DFT results

SnGe4SiN8 (I-4), In substituting for Ge, 1 in 8 by TASK => total spin moment per cell 1 μB, largest local magnetic moment (spin contribution) 0.393 μB
CuPt5Co4 (P4/mmm), (110) face, 7.6 Å thick film by PET-OMat-S (machine-learned potential) => specific surface energy 2.09 J m⁻²
Sn2Rh (I4/mcm) by BEEF-vdW => DOS within ~0.2 eV of EF 0.406 states/eV per atom
Co2Fe2Mn (C2/m) by N12 (remark: doubtful) => net magnetic moment μ 0.93 μB per atom
Al4Cu3 (R-3m) by hybrid DFT (HSE06) => formation energy per atom -0.10 eV atom⁻¹
CdSiPAs (Cc), (010) face, 4.1 Å thick film by hybrid DFT (HSE06) => CBM depth below vacuum 4.13 eV
ordered Ga0.75Al0.25P0.5Sb0.5 (Pm) by DFT (r2SCAN) (remark: doubtful: the gap is so narrow that the bands may be inverted) => average electron effective mass 0.12 m_e
RhFeBaP2 (I-4m2) by mBEEF => DOS within ~0.4 eV of EF 0.389 states/eV per atom
InAgTe2 (Pna2_1) by DFT (r2SCAN) => formation energy per atom -0.37 eV atom⁻¹; vs observed: InAgTe2 (I-42d): formation enthalpy -123 kJ/mol
MoLu2O6 (I-42m), (101) face, 3.9 Å thick film by r²SCAN+rVV10 => specific surface energy 0.81 J m⁻²
KNaCu2Te2 (P-3m1) by HISS => computed widest band gap in the vicinity of the Fermi level 2.021 eV, computed electronic gap between occupied and empty levels 2.021 eV
Ti2Gd2O7 pyrochlore by hybrid DFT (HSE06) => computed widest band gap in the vicinity of the Fermi level 4.471 eV, computed electronic gap between occupied and empty levels 4.471 eV, largest local magnetic moment (spin contribution) 6.909 μB; vs observed: band gap 3.5 eV (cubic pyrochlore), ordered moment 7 μB (pyrochlore, polycrystal, for Gd, 0.8 K, on the ordered three quarters of Gd spins, intermediate phase, 160Gd-enriched, polarised neutron diffraction)
corundum-type Ti2O3 (R-3c), Ge-on-Ti substitution, 1/16 substitution by DFT-PBEsol => DOS within ~0.4 eV of EF 0.502 states/eV per atom
RuMoV2 (P4/mmm), neutral vanadium-on-Ru antisite, 32-site supercell by DFT-PBEsol => DOS within ~0.4 eV of EF 0.634 states/eV per atom
Ga3In4Sb7 (I-4m2), Al-on-Ga substitution (site 2 of 2), 1/6 substitution by r²SCAN+D3(BJ) (remark: doubtful: it includes the strain energy of another functional's geometry) => substitution energy -0.03 eV
CuTi6Te2 (P-62m) by PET-OMAD-S (machine-learned potential) => formation energy per atom -0.43 eV atom⁻¹
Pd14VSc (P4/mmm), neutral Pd vacancy defect (site 4 of 5), vs. pure elements, 32 atoms/cell by DFT-PBEsol => E_form 1.63 eV
Ru6WV (P-6m2), neutral vanadium-on-Ru antisite (site 1 of 2), vs. pure elements, 24 atoms/cell by DFT (r2SCAN) => E_form -0.35 eV
ordered SnS0.5Se1.5 (Pmn2_1) by PBEsol+D3 => computed electronic band gap 0.63 eV
AuCs5As2 (R-3m), (11-20) face, 6.1 Å thick film by hybrid DFT (HSE06) => computed Eg (direct) 0.325 eV
BaIrSnGe (P4/nmm), (100) surface, 10.5 Å film by DFT (r2SCAN) => specific surface energy 0.70 J m⁻²
L21 AlCo2Ti, Cu-on-Ti substitution, 12.5% Cu-doped by HLE17 (remark: doubtful) => DOS within ~0.4 eV of EF 0.503 states/eV per atom, degree of spin polarisation around EF 33.23 %, total spin moment per cell 9.581 μB, largest local magnetic moment (spin contribution) 1.050 μB
Zn4CdMgO6, (100)-cut slab, ~13 Å thick ({001} of the parent tetragonal lattice), outermost Zn replaced by Sn by hybrid DFT (HSE06) => CBM depth below vacuum 3.61 eV
YAlO3 (Pmc21), (110) surface, 11.8 Å film by HSEsol => CBM depth below vacuum 1.87 eV
Pd3Ni7 (C2/m), (100) surface, 12.7 Å film by MEAM (force field) => specific surface energy 1.85 J m⁻²
Au4RhSc5 (P4/mmm), (110) face, 4.7 Å thick film by r²SCAN+SOC (remark: doubtful: it includes the strain energy of another functional's geometry) => specific surface energy 1.22 J m⁻²
Sc8ZrN6 (R-3), neutral Sc vacancy (6-fold site), 30-atom cell, from the pure elements by PET-MAD-S 1.6 (machine-learned potential) => E_form 3.86 eV
In2ZnPd2 (P4/mbm), (100) face, 6.9 Å thick film by PET-OMAD-S (machine-learned potential) => specific surface energy 1.38 J m⁻²
AlNi2Hf2Sb (I-42d) by PET-OMat-S (machine-learned potential) => atomic volume 18.1 A^3/atom
ordered CdS0.6Se0.4 (Cm), (010) face, 4.2 Å thick film by HSE06@PBE => computed electronic band gap 2.88 eV
CdAg2SiS4 (Pmn2_1), Sb-on-Cd substitution, 1/4 substitution by DFT-PBEsol => computed electronic gap between occupied and empty levels 0.120 eV
GaFeZr4 (P4/mcc), (110) face, 13.7 Å thick film by HISS => WF 3.09 eV